Ag1 Cs1 F3 (I4/mcm) was studied in GGA-PBEsol, where its formation energy equals -1.87 eV/atom. Within LDA, Al1 Ga1 O3 (R-3) is found to have a V/N of 9.0 Å3/atom.